Calculated properties

Formula; Case; Method; Remark; Result
wurtzite Al0.67Sc0.33N containing 8.33 at.% gadolinium relative to total cations; 0 GPa, Al28Sc16Gd4N48 quasirandom supercell, single configuration; r2SCAN+rVV10; -; "mean Z* of N normal to the c axis -2.83 e; mean Born dynamical charge of N along [0001] or [001] (c axis) -2.98 e"
the gas-phase reaction Zn(NH2)(NMe2) → Zn(NH2) + NMe2; -; a collision-limit estimate on CCSD(T)//PBE0-D3(BJ); not checked against measurements; "log₁₀ of the upper-bound high-pressure-limit rate coefficient in s⁻¹ at 200 °C -15.5; log₁₀ of the upper-bound high-pressure-limit rate coefficient in s⁻¹ at 300 °C -9.6; log₁₀ of the upper-bound high-pressure-limit rate coefficient in s⁻¹ at 400 °C -5.4"